Q: What does r²SCAN give for K<sub>2</sub>AlH<sub>4</sub>F in P4/mmm?
A: The total magnetic moment per atom is 0.00 μ_B/atom.

Task: estimate the GGA-PBEsol result for Ti<sub>3</sub>ZnC<sub>2</sub> MAX phase.
Answer: mean atomic volume 12.3 Å³/atom

Task: estimate the r²SCAN result for Na6TeO6 in P21/c.
Answer: shear modulus G 42 GPa and Young modulus 105 GPa

Task: estimate the HSE06 result for Sr(H<sub>2</sub>PO<sub>2</sub>)<sub>2</sub> in C2/c.
Answer: computed electronic band gap 7.02 eV

Q: What does r²SCAN give for a (301)-oriented surface of CuAl2-type Ta<sub>2</sub>Ni (no spin)?
A: The specific surface energy is 3.06 J/m².

Task: estimate the r²SCAN result for Mn3Co3Ga2 in R3m.
Answer: bulk elastic modulus 145 GPa

Task: estimate the r²SCAN result for V<sub>2</sub>Mn<sub>4</sub>Al<sub>3</sub> in P-3m1.
Answer: ΔH<sub>f</sub> -0.34 eV/atom

Q: What does r2SCAN+rVV10 give for Hg<sub>3</sub>Bi<sub>4</sub>Sb<sub>2</sub> in P-1?
A: The mean atomic volume is 30.7 Å³/atom.